Simulation summary

Within r²SCAN, Mg₃HfRh₄ [R3̄m] is found to have a formation energy of -0.73 eV/atom.
Na2MnNpTe4 [P2/m] was studied in r²SCAN+rVV10, where its formation energy equals -0.99 eV/atom.